I4/mmm Ba$_4$As$_2$O(101)/R3m Ga$_3$PO$_7$(11$\bar{2}$0) stack | r2SCAN+rVV10 | shortest distance across: 2.29 Å